Simulation summary

Ta (Fm-3m) by r2SCAN (remark: doubtful: it includes the strain energy of another functional's geometry) -> energy relative to the P42/mnm structure 248.8 meV/atom